First-principles data

[r2SCAN+rVV10] unsupported (101) nanosheet comprising 8 cationic layers of orthorhombic Pca21-ZrO2, polar axis c, with 3 H2O taken up on each face per 37 Å² cell (remark: not checked against measurements; includes the effect of the field from its faces' net charge; it may have no barrier to the lower form; only metastable): surface excess stress per side of the slab, parallel to the 5.06 Å cell axis (negative if compressive) = -0.96 N/m, excess in-plane normal force per unit width per face perpendicular to the 5.06 Å cell edge (positive in tension) = -0.70 N/m, abs. excess shear stress (per face, along the 5.06 Å cell axis) = 0.50 N/m